Computed values

Calculations on Al3GaP3As (space group Cm) with PET-OMat-S (machine-learned potential) yield an energy of mixing from Ga4P3As and Al4P3As in the Cm structure of 4.509 meV/atom.